Computed values

compound  symmetry  case  method  result
Y2O2BrI  P4mm  Te substituting for Br, 1 in 4  HSE06+D3(BJ)  calculated widest gap near the Fermi level 2.742 eV; calculated gap between filled and empty levels 0.809 eV; net spin moment of the cell 1 μB
ilmenite CdSnO₃  R3̄, No. 148  Lu_Sn defect, 1 in every 8 substituted  r²SCAN  substitution energy -2.41 eV